## Cr6Rh5Pt (space group Immm)
PET-OMat-S (machine-learned potential) results
shear modulus (VRH average): 114.5 GPa
modulus of elasticity (Hill average): 250.8 GPa
ν (Hill average): 0.096
aggregate compressional wave velocity VP: 4.886 km/s
polycrystalline shear wave velocity: 3.267 km/s
elastic Debye temperature θD: 449.9 K

## zinc gallium selenide (space group Fd-3m)
GAM results
shear modulus (VRH average): 17.41 GPa
modulus of elasticity (Hill average): 46.57 GPa
c11: 54.68 GPa
c12: 44.44 GPa
c44: 36.95 GPa
ν (Hill average): 0.338

## MgY2Zn4 (space group C2/m)
PET-MAD-S 1.6 (machine-learned potential) results
shear modulus (VRH average): 32.97 GPa
modulus of elasticity (Hill average): 83.95 GPa
ν (Hill average): 0.273
aggregate compressional wave velocity VP: 4.375 km/s
polycrystalline shear wave velocity: 2.444 km/s
elastic Debye temperature θD: 298.8 K

## TaCl3Br (space group C2/m)
MACE-MPA-0+D3(BJ) (machine-learned potential) results
shear modulus (VRH average): 9.92 GPa
modulus of elasticity (Hill average): 24.55 GPa
largest normal-mode wavenumber at the simulation cell's Brillouin-zone center: 352.6 cm⁻¹
ν (Hill average): 0.237